Simulation summary

When a KTaO3/CaxPb1−xSnO3 (x = 0.5) heterostructure, (001) orientation, at the in-plane lattice constant of SrTiO3 is calculated with a dielectric-dependent hybrid + spin-orbit coupling, the valence-band offset (KTaO3 minus Ca0.5Pb0.5SnO3) is -1.065 eV, the computed energy gap of KTaO3 is 3.854 eV and the computed energy gap of Ca0.5Pb0.5SnO3 is 3.514 eV. When a β-Al0.25In0.5Ga1.25O3/β-(InxGa1−x)2O3 (x = 0.125) heterostructure, (−201) orientation, at the in-plane lattice constant of β-In0.25Ga1.75O3 is calculated with a dielectric-dependent hybrid + spin-orbit coupling (remark: this method failed a lab check: barrier for holes), the valence-band offset (β-Al0.25In0.5Ga1.25O3 minus β-In0.25Ga1.75O3) is 0.214 eV. We ran a dielectric-dependent hybrid + spin-orbit coupling on SrSn0.75Ge0.25O3/CaZrO3 on SrTiO3(001) and found that its valence-band offset (SrSn0.75Ge0.25O3 minus CaZrO3) is -0.209 eV, its computed energy gap of SrSn0.75Ge0.25O3 is 4.168 eV and its computed energy gap of CaZrO3 is 6.229 eV. We ran a dielectric-dependent hybrid + spin-orbit coupling on a Ba0.5Pb0.5Hf0.75Ge0.25O3/CaHfxSn1−xO3 (x = 0.75) heterostructure, (001) orientation, at the in-plane lattice constant of KTa0.75Nb0.25O3 and found that its valence-band offset (Ba0.5Pb0.5Hf0.75Ge0.25O3 minus CaHf0.75Sn0.25O3) is 0.907 eV, its computed energy gap of Ba0.5Pb0.5Hf0.75Ge0.25O3 is 4.139 eV and its computed energy gap of CaHf0.75Sn0.25O3 is 6.619 eV. We ran a dielectric-dependent hybrid + spin-orbit coupling on a Na0.5Ag0.5Ta0.5Nb0.5O3/PbHfxTi1−xO3 (x = 0.25) heterostructure, (001) orientation, at the in-plane lattice constant of PbHf0.25Ti0.75O3 and found that its valence-band offset (Na0.5Ag0.5Ta0.5Nb0.5O3 minus PbHf0.25Ti0.75O3) is -0.523 eV, its computed energy gap of Na0.5Ag0.5Ta0.5Nb0.5O3 is 3.068 eV and its computed energy gap of PbHf0.25Ti0.75O3 is 2.509 eV. We ran HSE06 + spin-orbit coupling on a Zn0.25Mg0.75Se0.875Te0.125/InP heterostructure, (110) orientation, at the in-plane lattice constant of InP and found that its valence-band offset (Zn0.25Mg0.75Se0.875Te0.125 minus InP) is -0.759 eV, its computed energy gap of Zn0.25Mg0.75Se0.875Te0.125 is 2.762 eV and its computed energy gap of InP is 1.384 eV. We ran HSE06 + spin-orbit coupling on a MgS/AlP1−xSbx (x = 0.3125) heterostructure, (110) orientation, at the in-plane lattice constant of GaAs and found that its valence-band offset (MgS minus AlP0.6875Sb0.3125) is -2.737 eV, its computed energy gap of MgS is 4.532 eV and its computed energy gap of AlP0.6875Sb0.3125 is 1.407 eV. We ran a dielectric-dependent hybrid + spin-orbit coupling on a Ba0.5Ca0.5Sn0.5Ti0.5O3/LaxY1−xScO3 (x = 0.5) heterostructure, (001) orientation, at the in-plane lattice constant of SrHf0.25Ti0.75O3 and found that its valence-band offset (Ba0.5Ca0.5Sn0.5Ti0.5O3 minus La0.5Y0.5ScO3) is -0.485 eV, its computed energy gap of Ba0.5Ca0.5Sn0.5Ti0.5O3 is 5.040 eV and its computed energy gap of La0.5Y0.5ScO3 is 6.351 eV. When a NaTaxNb1−xO3 (x = 0.5)/KNbO3 heterostructure, (001) orientation, at the in-plane lattice constant of NaTa0.5Nb0.5O3 is calculated with a dielectric-dependent hybrid + spin-orbit coupling, the valence-band offset (NaTa0.5Nb0.5O3 minus KNbO3) is -0.171 eV, the computed energy gap of NaTa0.5Nb0.5O3 is 3.959 eV and the computed energy gap of KNbO3 is 2.997 eV. When a Cd0.5Mg0.5S0.625Se0.375/InP heterostructure, (110) orientation, at the in-plane lattice constant of InP is calculated with HSE06 + spin-orbit coupling, the valence-band offset (Cd0.5Mg0.5S0.625Se0.375 minus InP) is -1.128 eV, the computed energy gap of Cd0.5Mg0.5S0.625Se0.375 is 2.697 eV and the computed energy gap of InP is 1.384 eV. We ran HSE06 + spin-orbit coupling on a Zn0.5625Mg0.4375S0.1875Se0.8125/GaAs0.1875P0.75Sb0.0625 heterostructure, (110) orientation, at the in-plane lattice constant of Ge and found that its valence-band offset (Zn0.5625Mg0.4375S0.1875Se0.8125 minus GaAs0.1875P0.75Sb0.0625) is -1.224 eV, its computed energy gap of Zn0.5625Mg0.4375S0.1875Se0.8125 is 2.894 eV and its computed energy gap of GaAs0.1875P0.75Sb0.0625 is 1.594 eV. When La0.5Bi0.5AlO3/KSbO3 on NdGaO3(001) is calculated with a dielectric-dependent hybrid + spin-orbit coupling, the valence-band offset (La0.5Bi0.5AlO3 minus KSbO3) is 0.934 eV, the computed energy gap of La0.5Bi0.5AlO3 is 4.522 eV and the computed energy gap of KSbO3 is 1.944 eV. We ran HSE06 + spin-orbit coupling on a Ge/AlxGa1−xAs (x = 0.0625) heterostructure, (110) orientation, at the in-plane lattice constant of Ge and found that its valence-band offset (Ge minus Al0.0625Ga0.9375As) is 0.627 eV, its computed energy gap of Ge is 0.716 eV and its computed energy gap of Al0.0625Ga0.9375As is 1.378 eV. We ran HSE06 + spin-orbit coupling on an InP/In0.875Ga0.125P0.75Sb0.25 heterostructure, (001) orientation, at the in-plane lattice constant of InAs and found that its valence-band offset (InP minus In0.875Ga0.125P0.75Sb0.25) is -0.342 eV and its computed energy gap of InP is 1.008 eV. When an In0.0625Al0.125Ga0.8125N/In0.125Al0.5Ga0.375N heterostructure, (0001) orientation, at the in-plane lattice constant of GaN is calculated with HSE06 + spin-orbit coupling (remark: this method failed a lab check: barrier for holes), the valence-band offset (In0.0625Al0.125Ga0.8125N minus In0.125Al0.5Ga0.375N) is 0.128 eV. When Ba0.5Pb0.5ZrO3/SrZrO3 on PbHfO3(001) is calculated with a dielectric-dependent hybrid + spin-orbit coupling, the valence-band offset (Ba0.5Pb0.5ZrO3 minus SrZrO3) is 1.043 eV, the computed energy gap of Ba0.5Pb0.5ZrO3 is 4.237 eV and the computed energy gap of SrZrO3 is 5.925 eV. When a SrHfO3/SrZrxTi1−xO3 (x = 0.5) heterostructure, (001) orientation, at the in-plane lattice constant of SrHfO3 is calculated with a dielectric-dependent hybrid + spin-orbit coupling, the valence-band offset (SrHfO3 minus SrZr0.5Ti0.5O3) is -0.372 eV, the computed energy gap of SrHfO3 is 6.437 eV and the computed energy gap of SrZr0.5Ti0.5O3 is 4.427 eV. When a PbTiO3/SrxPb1−xHfO3 (x = 0.5) heterostructure, (001) orientation, at the in-plane lattice constant of PrScO3 is calculated with a dielectric-dependent hybrid + spin-orbit coupling, the valence-band offset (PbTiO3 minus Sr0.5Pb0.5HfO3) is 0.284 eV, the computed energy gap of PbTiO3 is 2.304 eV and the computed energy gap of Sr0.5Pb0.5HfO3 is 4.147 eV. When β-Al0.25Ga1.75O3/β-Al0.75In0.5Ga0.75O3 on β-Al0.75In0.5Ga0.75O3(001) is calculated with a dielectric-dependent hybrid + spin-orbit coupling (remark: this method failed a lab check: barrier for holes), the valence-band offset (β-Al0.25Ga1.75O3 minus β-Al0.75In0.5Ga0.75O3) is 0.008 eV. When a SrxCa1−xSnO3 (x = 0.5)/PbTiO3 heterostructure, (001) orientation, at the in-plane lattice constant of Sr0.5Ca0.5SnO3 is calculated with a dielectric-dependent hybrid + spin-orbit coupling, the valence-band offset (Sr0.5Ca0.5SnO3 minus PbTiO3) is -1.833 eV, the computed energy gap of Sr0.5Ca0.5SnO3 is 4.622 eV and the computed energy gap of PbTiO3 is 2.351 eV. We ran a dielectric-dependent hybrid + spin-orbit coupling on a LaxY1−xLuO3 (x = 0.5)/SrxPb1−xZrO3 (x = 0.5) heterostructure, (001) orientation, at the in-plane lattice constant of Ba0.5Pb0.5ZrO3 and found that its valence-band offset (La0.5Y0.5LuO3 minus Sr0.5Pb0.5ZrO3) is -0.345 eV, its computed energy gap of La0.5Y0.5LuO3 is 6.351 eV and its computed energy gap of Sr0.5Pb0.5ZrO3 is 4.426 eV. We ran HSE06 + spin-orbit coupling on an AlN/AlxGa1−xN (x = 0.5) heterostructure, (0001) orientation, at the in-plane lattice constant of AlN (remark: this method failed a lab check: barrier for holes) and found that its valence-band offset (AlN minus Al0.5Ga0.5N) is -0.447 eV. When an InP/ZnS1−xTex (x = 0.6875) heterostructure, (110) orientation, at the in-plane lattice constant of InP is calculated with HSE06 + spin-orbit coupling, the valence-band offset (InP minus ZnS0.3125Te0.6875) is -0.192 eV, the computed energy gap of InP is 1.384 eV and the computed energy gap of ZnS0.3125Te0.6875 is 1.724 eV. When a PbHfxTi1−xO3 (x = 0.5)/CaZrxHf1−xO3 (x = 0.75) heterostructure, (001) orientation, at the in-plane lattice constant of PbHf0.5Ti0.5O3 is calculated with a dielectric-dependent hybrid + spin-orbit coupling, the valence-band offset (PbHf0.5Ti0.5O3 minus CaZr0.75Hf0.25O3) is 1.290 eV, the computed energy gap of PbHf0.5Ti0.5O3 is 3.279 eV and the computed energy gap of CaZr0.75Hf0.25O3 is 6.223 eV. We ran a dielectric-dependent hybrid + spin-orbit coupling on a Ba0.5Ca0.5Zr0.5Hf0.5O3/KTaO3 heterostructure, (001) orientation, at the in-plane lattice constant of Ba0.5Ca0.5Zr0.5Hf0.5O3 and found that its valence-band offset (Ba0.5Ca0.5Zr0.5Hf0.5O3 minus KTaO3) is -0.468 eV, its computed energy gap of Ba0.5Ca0.5Zr0.5Hf0.5O3 is 5.796 eV and its computed energy gap of KTaO3 is 3.552 eV. We ran a dielectric-dependent hybrid + spin-orbit coupling on BaZrO3/PbHfO3 on BaZrO3(001) and found that its valence-band offset (BaZrO3 minus PbHfO3) is -0.893 eV, its computed energy gap of BaZrO3 is 5.163 eV and its computed energy gap of PbHfO3 is 2.972 eV. We ran a dielectric-dependent hybrid + spin-orbit coupling on a BiInO3/BaTiO3 heterostructure, (001) orientation, at the in-plane lattice constant of BaTiO3 and found that its valence-band offset (BiInO3 minus BaTiO3) is 0.666 eV, its computed energy gap of BiInO3 is 3.570 eV and its computed energy gap of BaTiO3 is 3.187 eV. When a PbTiO3/AgTaO3 heterostructure, (001) orientation, at the in-plane lattice constant of SrTiO3 is calculated with a dielectric-dependent hybrid + spin-orbit coupling, the valence-band offset (PbTiO3 minus AgTaO3) is 0.567 eV, the computed energy gap of PbTiO3 is 2.410 eV and the computed energy gap of AgTaO3 is 3.285 eV. We ran a dielectric-dependent hybrid + spin-orbit coupling on a KNbO3/PbHfO3 heterostructure, (001) orientation, at the in-plane lattice constant of PbHfO3 and found that its valence-band offset (KNbO3 minus PbHfO3) is -0.469 eV, its computed energy gap of KNbO3 is 2.670 eV and its computed energy gap of PbHfO3 is 3.484 eV. We ran a dielectric-dependent hybrid + spin-orbit coupling on β-Al1.5Ga0.5O3/β-AlGaO3 on β-Al0.75Ga1.25O3(010) (remark: this method failed a lab check: barrier for holes) and found that its valence-band offset (β-Al1.5Ga0.5O3 minus β-AlGaO3) is -0.121 eV. When a HgxMg1−xSe (x = 0.3125)/InP heterostructure, (110) orientation, at the in-plane lattice constant of InP is calculated with HSE06 + spin-orbit coupling, the valence-band offset (Hg0.3125Mg0.6875Se minus InP) is -0.555 eV, the computed energy gap of Hg0.3125Mg0.6875Se is 1.898 eV and the computed energy gap of InP is 1.384 eV. When a KTaxNb1−xO3 (x = 0.75)/LaScO3 heterostructure, (001) orientation, at the in-plane lattice constant of LaScO3 is calculated with a dielectric-dependent hybrid + spin-orbit coupling, the valence-band offset (KTa0.75Nb0.25O3 minus LaScO3) is 0.152 eV, the computed energy gap of KTa0.75Nb0.25O3 is 3.325 eV and the computed energy gap of LaScO3 is 6.168 eV.